At the PBE level, SiAl (space group Cmmm, No. 65) shows a calculated VBM–CBM gap of 0.00 eV.
According to PW91, MoNbN2 (space group R-3m) (on the lattice of ZrNbN2) has a calculated VBM–CBM gap of 0.00 eV.
According to PBE, GaScN₂ (space group P3m1, No. 156) (constrained to the GaAlN₂ lattice) has a calculated VBM–CBM gap of 2.93 eV.
According to LDA, GaAlAsSb (space group Pmm2, No. 25) (remark: doubtful: the gap is so narrow that the bands may be crossed or inverted) has a calculated VBM–CBM gap of 0.06 eV.
According to PBE+D4, a two-dimensional crystal of arsenic trisulfide (uniaxial strain εyy = +2%, y in-plane and ⊥ shortest lattice vector) has a calculated VBM–CBM gap of 1.90 eV.
According to PBEsol0, CdHg3Se4 (space group P-43m) (-1% biaxial strain in the (001) plane) has a calculated VBM–CBM gap of 0.00 eV.
At the GW (G0W0@PBEsol) level, 4H-silicon carbide (2 GPa) shows a calculated VBM–CBM gap of 3.08 eV. Experimentally, SiC (4H, P63mc) at ambient pressure has a band gap of 3.26 eV (below 5 K).
According to PBEsol, Y₂Sc₅GaN₈ (space group P4/mmm, No. 123) (-1% biaxial strain parallel to (001)) (remark: doubtful: the gap is so narrow that the bands may be crossed or inverted) has a calculated VBM–CBM gap of 0.06 eV.
At the WC level, SnGeSe₄ (space group I4̄, No. 82) (remark: doubtful: it relaxed to a cell whose proportions differ from the given one's by over 8%) shows a calculated VBM–CBM gap of 1.06 eV.
According to PBE0@PBE, RbCaI₃ (space group Pnma, No. 62) has a calculated VBM–CBM gap of 5.41 eV.
At the r²SCAN level, Ti₃AlC (space group Pm3̄m, No. 221) (6 GPa) shows a calculated VBM–CBM gap of 0.00 eV.
At the PBE0 level, CdGeNP (space group P3m1) shows a calculated VBM–CBM gap of 1.79 eV.